When the (10-10) facet of 2H-AuAlO₂ (space group P6₃/mmc) (slab thickness = 7.6 Å) is calculated with HSE06@PBE, the ionization energy is 5.3 eV.

We ran DFT-HSE06 on the (10-10) facet of ordered Sc₀.₅Al₀.₅N (space group R-3m) (slab thickness = 4.4 Å) and found that its computed bandgap energy is 1.1 eV.

When the (10-10) facet of hcp copper (slab thickness = 6.6 Å) is calculated with DFT-PBEsol, the work function Φ is 4.7 eV. In the lab, Cu (Fm-3m) shows a work function of 4.6 eV (typical value).

When a two-dimensional (2D) nanosheet of MoSeTe (space group R3m) (layer number N = 1) is calculated with PBE+D3(BJ), the cleaving energy is 0.6 J m⁻².